We ran GGA-PBEsol on Fe7Al2 (P-3m1) and found that its density of electronic states g(E) within roughly 0.2 eV on either side of the Fermi level is 0.864 states/eV per atom, its electron spin polarization in an energy window around EF is -20.00 % and its highest spin moment of any atom is 2.269 μB.
When CsBrI6 (R-3m, #166) is calculated with GGA-PBEsol, the strong-absorption onset (α = 10 μm⁻¹) is 1.365 eV, the n at 589 nm is 3.743, the n at 193 nm is 2.240 and the imaginary part of the refractive index at 193 nm is 0.947.
When Pt2ZrSe4Te2 (P3m1, #156) is calculated with r2SCAN+rVV10, the length of lattice vector a is 3.826 Å, the length of lattice vector c is 17.07 Å, the ρ is 8.078 g cm⁻³ and the mean nearest-neighbour distance is 2.627 Å.
When ZnS (zinc sulfide) (P3m1, #156) (under biaxial strain of -1% in the (10-10) plane) is calculated with GGA-PBEsol, the electron band mass is 0.17 m_0. Measurements on unstrained ZnS (hexagonal (C6v)) find an electron mass of 0.28 m_e (single crystal).
When AlPb2NbO6 (aluminum lead niobium oxide) (Amm2, #38) is calculated with MACE-MPA-0 (machine-learned potential), the mean atomic volume is 13.0 Å³/atom.
We ran r²SCAN on Ga3B2SbN3As3 (P31m, #157) (external pressure of 4.5 GPa) and found that its density of electronic states g(E) within roughly 0.4 eV on either side of the Fermi level is 0.195 states/eV per atom.
When Co2Pd2Cu3 (Imm2) (on the lattice of Co2Pd2Ni3) is calculated with HSE06, the calculated bandgap energy is 0.00 eV.
We ran LDA on Ag3CuBr8 (silver copper bromide) (R-3m, #166) (external pressure of 4 GPa) and found that its mean atomic volume is 22.0 Å³/atom.
When Ni2CoAgIn2 intermetallic (Amm2, #38) (lattice parameters set to Ni2AuAgIn2 values) is calculated with r²SCAN, the highest spin moment of any atom is 2.224 μB.
We ran WC on MgS2 (magnesium sulfide) (R-3m, #166) and found that its mean atomic volume is 20.3 Å³/atom.
When Rb2PbCd2Se4 (rubidium lead cadmium selenide) (C2/m, #12) is calculated with r²SCAN, the mean atomic volume is 31.6 Å³/atom.
When CdZnS2 (cadmium zinc sulfide) (P-4m2, #115) ((110) biaxial strain, ε∥ = +1.6%, ε⊥ = 0) is calculated with HSE06@PBE, the calculated bandgap energy is 2.35 eV.